{"compound": "Mg in place of one Ni atom 5.0 Å below the Ni/Si-terminated NiSi(010) surface", "system": "axes b < a < c", "method": "rev-vdW-DF2", "Mg z-coordinate relative to the top atoms of the clean slab (positive towards vacuum) [Å]": -4.89, "shift of Mg from its lattice site [Å]": 0.18, "distance from the magnesium atom to its nearest silicon neighbor [Å]": 2.47, "distance from the magnesium atom to its nearest nickel neighbor [Å]": 2.60, "Mg Bader charge [e]": 1.49, "largest shift in a host atom's position [Å]": 0.29}
{"compound": "aqueous-phase Si–Br bond breaking induced by the OH⁻ ion in Si(SiH3)3–Br (model cluster for halogen-etched silicon)", "system": "adduct-free direct pathway, 1 M etchant, 4 added explicit waters", "method": "ωB97M-V/C-PCM//B3LYP-D4", "remark": "this method missed its lab check; rough, as its top isn't a saddle", "overall free-energy barrier ΔG‡ (25 °C, largest climb from the reactants or any earlier minimum) [kJ mol⁻¹]": 32.7, "log10(k_Eyring/s⁻¹) per bond at 25 °C with 1 mol/L etchant": 7.1}
{"compound": "amorphous indium gallium zinc oxide with an atomic ratio of In:Ga:Zn = 1:2:1", "system": "Ga atom (bonded to 4 O; 3.89 Å from the defect) at interstitial H (charge -1; as H on metal; nearest metals Ga at 1.6 Å, In at 2.1 Å, Zn at 2.9 Å, Zn at 3.4 Å and Zn at 3.4 Å)", "method": "DFT-r2SCAN", "remark": "such values missed their lab check; a learned potential made the glass; usually not the lowest form at this charge; includes a lasting rearrangement of the glass", "quadrupole interaction constant C_Q of the ⁷¹Ga nucleus [MHz]": -10.6, "EFG asymmetry parameter η": 0.79}
{"compound": "In at the Rh/TiN coincidence phase boundary with (111) planes facing each other and Ti-terminated TiN", "system": "areal solute density 1/1.00 nm⁻², commensurate 16:13 surface cells, θ = 13.9°, ε(TiN) = -0.4%, -0.4%", "method": "DFT-PBEsol", "remark": "the same calculation in r2SCAN missed its lab check; an idealized interface, with no sites tried inside the TiN; the conductor would break within itself first", "ΔW_sep per solute atom (Rice-Wang), solute on the Rh fracture surface, negative for embrittlement [eV]": -1.29}
{"compound": "amorphous In-Ga-Zn oxide (In:Ga:Zn = 3:1:2)", "system": "In atom (bonded to 6 O; 3.72 Å from the defect) at interstitial H (charge -1; as a hydroxyl; nearest metals Zn at 2.6 Å, In at 2.8 Å, Ga at 2.8 Å, In at 2.8 Å and Zn at 2.9 Å)", "method": "DFT-r2SCAN", "remark": "not checked against measurements; a learned potential made the glass; it may ionize in a larger cell; metals trap two of the electrons, and in HSE06 such forms are almost never as stable as charge +1; without the cell's charged background, about 0.2 eV higher per unit of positive charge; with the core hole its sign may differ", "initial-state In 1s core-level shift (CLS) from the mean In binding energy in the defect-free film [eV]": -0.46, "initial-state contribution to the In 1s binding energy shift, referenced to the same atom with no defect present [eV]": 0.03}
{"compound": "amorphous In-Ga-Zn oxide (In:Ga:Zn = 3:2:1)", "system": "O atom (neighbours Ga at 1.91 Å (which has 4 O), Ga at 2.02 Å (6 O), In at 2.16 Å (4 O), In at 2.29 Å (6 O); 2.45 Å from the defect) at interstitial H (charge -1; as H on metal; nearest metals Ga at 1.7 Å, In at 2.1 Å, In at 2.1 Å, In at 2.9 Å and Ga at 3.2 Å)", "method": "DFT-r2SCAN", "remark": "such values missed their lab check; a learned potential made the glass; usually not the lowest form at this charge; the sign means little, as η is near 1", "nuclear quadrupole coupling constant C_Q of ¹⁷O [MHz]": 2.26, "EFG asymmetry parameter η": 0.90}
{"compound": "gas-phase protolysis TaH3Cp2 + HCOOH → TaH2(HCOO)Cp2 + H2", "method": "r2SCAN-D4//ωB97X-D3(BJ)", "remark": "the same calculation in ωB97M-V missed its lab check on activation energies", "ΔH‡(298 K) relative to separated reactants on the singlet surface [kJ mol⁻¹]": 72.4}
{"compound": "a single Ti adatom on Ru(0001) under 3% of biaxial compression", "method": "r2SCAN+rVV10", "remark": "not checked against measurements", "activation energy for adatom hopping along the easiest direction [eV]": 0.370}
{"compound": "(V_O + H) near the interface of amorphous SiO2 with overlying orthorhombic Hf0.5Zr0.5O2(100)", "system": "depth in a-SiO2 = 5.7 Å, relative to interface 1", "method": "DFT-HSE06", "remark": "one site in one model; includes a wider rearrangement of the stack; not checked against measurements", "reaction energy for defect passivation by H2 molecules (negative for exothermic), Fermi level at gap centre of orthorhombic-phase Hf0.5Zr0.5O2 [eV]": -0.16}
{"compound": "heavily sulfur-doped 3C-SiC (F-43m, doping concentration 1.5×10²¹ cm⁻³, 3.12% C-site substitution)", "system": "regularly spaced neutral dopants, constrained to the pristine r2SCAN cell, no SO coupling", "method": "HSE06 on r2SCAN geometries", "remark": "not checked against measurements", "height of the Fermi level above the conduction band bottom in the undoped crystal with the same free-electron density and a uniform neutralising background [eV]": 1.010}
{"compound": "a bilayer of PtSSe (Se-Pt-S from the bottom) on PtSSe (S-Pt-Se from the bottom) in AbC AbC stacking", "system": "sites lettered from the bottom, anions in capitals", "method": "optB86b-vdW", "remark": "not checked against measurements; sensitive to the choice of valence shells", "interlayer spacing d (between the facing atomic planes) [Å]": 2.843}
{"compound": "AlP", "space_group": "F-43m", "system": "Zn on Al's site at the P core of the 30° Shockley partial, Burgers vector 1/6⟨112⟩, line along ⟨110⟩, glide plane (111), core structure: glide set, with its core atoms paired along the line, one defect per 15.5 Å of line", "method": "HSE06 on r2SCAN geometries", "remark": "the same calculation in r2SCAN missed its lab check in Si; includes the potential of a charged line, which depends on the cell", "defect–dislocation binding energy for q = -1, positive for attraction [eV]": 0.46}